With PBE+D3(BJ), we obtain for Ga₂TeSe in R3m ((0001) in-plane biaxial strain of -1.5%, no out-of-plane cell relaxation) a lowest zone-centre optic mode frequency (negative when imaginary) of 49.47 1/cm.

With HSE06@PBE, we obtain for KBaI₃ in P4/mbm a calculated direct band gap of 4.168 eV.

With rev-vdW-DF2, we obtain for Pd2TeSe3 in Pc (-4.5% biaxial strain in the (001) plane, other dimensions held) a ⟨dNN⟩ of 2.509 Å.

Calculations on HfPtS4 in P2/m (+0.75% biaxial strain in the (100) plane) with PBE+D3(BJ) yield a lowest zone-centre optic mode frequency (negative when imaginary) of -78.39 1/cm.

Calculations on BaSr₂Ti₃O₉ in P3̄m1 (+1% (0001) biaxial strain) with r2SCAN meta-GGA yield a volume of 12.4 Å3/atom.

Calculations on Pb₂SSe in R3̄m with DFT (PBE) yield a lattice parameter a of 4.322 Å, a cell length c of 21.18 Å, a volumetric mass density of 7.642 g/cm³, a ⟨dNN⟩ of 3.037 Å, a shortest Se–neighbor distance in the first coordination shell of 3.096 Å and a distance from selenium to the furthest atom in its first coordination sphere of 3.096 Å.

With r2SCAN meta-GGA, we obtain for AuSbSe₂ in R3m (in the AuSbTe₂ lattice) a N(E) within ~0.2 eV of EF of 0.255 states/eV per atom and an avg. Fermi velocity vF of 3.726 10⁵ m/s.

With MACE-MPA-0 (machine-learned potential), we obtain for Sr₂HfPbO₆ in C2/m a Voigt–Reuss–Hill shear modulus of 66.50 GPa, a Young's modulus (Voigt–Reuss–Hill average) of 172.6 GPa, a Poisson's ratio (Voigt–Reuss–Hill average) of 0.298, a speed of sound (longitudinal, polycrystalline) of 5.549 km/s, a transverse elastic wave velocity in the polycrystal of 2.977 km/s and an elastic Debye temperature θD of 405.5 K.

With DFT (PBEsol), we obtain for L12 LuAl3 in Pm-3m (remark: without LO-TO splitting) a highest-frequency Γ mode without LO–TO splitting of 287 1/cm.

Calculations on Al₂InN₃ in P3̄m1 with PET-OMat-S (machine-learned potential) yield a Voigt–Reuss–Hill shear modulus of 129.9 GPa, a Young's modulus (Voigt–Reuss–Hill average) of 320.4 GPa, a C11 of 407.3 GPa, a C12 of 140.7 GPa, a C13 of 57.75 GPa and a C33 of 471.8 GPa.

With DFT (PBEsol), we obtain for MnFeCo in I4mm (+2% uniaxial strain along [100]) a volume of 11.1 Å3/atom.

Calculations on Th2Sn in I4/mcm with DFT (PBEsol) yield a C33 of 114.7 GPa, a C44 of 52.76 GPa, a Poisson's ratio (Voigt–Reuss–Hill average) of 0.297, a speed of sound (longitudinal, polycrystalline) of 3.476 km/s, a transverse elastic wave velocity in the polycrystal of 1.869 km/s and an elastic Debye temperature θD of 200.0 K.

Calculations on BaFe₂TiO₆ in R3 with HSE06 hybrid DFT yield a calculated electronic band gap of 3.06 eV.

With DFT-LDA, we obtain for TaVW₂S₈ in Pmm2 a N(E) within ~0.4 eV of EF of 0.368 states/eV per atom and a largest on-site spin moment of 0.003 Bohr magnetons.

Calculations on InAlPAs in Pmm2 (-0.75% (001) biaxial strain) with DFT (PBEsol) yield a distance from arsenic to the furthest atom in its first coordination sphere of 2.596 Å and an out-of-plane strain ε⊥ for the (001) orientation of 0.823 %.

With PET-OMat-S (machine-learned potential), we obtain for Ti4Pt3RuSi8 in Pm (remark: without LO-TO splitting) a highest-frequency Γ mode without LO–TO splitting of 436 1/cm.